Computed values

| Formula | Method | Remark | ε(0) |
|---|---|---|---|
| a-Ta0.84Al0.1Nb0.06O2.4 | r2SCAN | a learned potential made the glass | 17.940 |
| amorphous Si63Zn37 oxide | r2SCAN | a learned potential made the glass | 6.571 |
| a-Ti0.83Si0.17O2 | r2SCAN | a learned potential made the glass | 21.047 |
| amorphous Zn66Sn34 oxide | r2SCAN | a learned potential made the glass | 14.218 |
| amorphous Ge30Si17S30Te23 | r2SCAN | a learned potential made the glass | 12.378 |
| a-Zr0.63Si0.29Ti0.08O2 | r2SCAN | a learned potential made the glass | 15.874 |
| amorphous Si63Al37 oxynitride with 35% N | r2SCAN | a learned potential made the glass | 6.704 |
| a-Al0.34B0.33Si0.33O1.665 | r2SCAN | a learned potential made the glass | 4.886 |
| a-Ge14Se86 | r2SCAN | a learned potential made the glass | 7.892 |
| a-Ga0.3Zn0.29In0.21Al0.2O1.355 | r2SCAN | a learned potential made the glass | 12.366 |
| amorphous In84Sn9Zn7 oxide | r2SCAN | a learned potential made the glass | 16.212 |
| amorphous Si78Zr22 oxynitride with 63% N | r2SCAN | a learned potential made the glass | 11.450 |